{"formula": "SrGaAs", "sg": "P3m1", "xc": "GLLB-SC", "directionally averaged hole effective mass (harmonic mean) [m_e]": 0.296}
{"formula": "LiNbO3-type ZnTiO₃", "xc": "TPSSh", "calculated energy band gap [eV]": 3.94, "measured": "ZnTiO3 (R-3): band gap 3.1 eV"}